[PBEsol] ordered Hf0.5Zr0.5O2 (P21/c): energy per atom referenced to the I41/a structure = 29.69 meV atom⁻¹